First-principles data

Calculations on tetragonal TaNaSO₂ [No. 123] with SevenNet-l3i5 (machine-learned potential) yield an atomic volume of 15.8 Å³/atom.
Calculations on monoclinic MoTaV₂C₄ [No. 12] with r2SCAN yield an atomic volume of 9.9 Å³/atom.
With r2SCAN, we obtain for hexagonal Sn₂KAsBr₂ [No. 187] an atomic volume of 31.2 Å³/atom.
With SevenNet-l3i5 (machine-learned potential), we obtain for orthorhombic NiTiGe [No. 62] an atomic volume of 14.0 Å³/atom.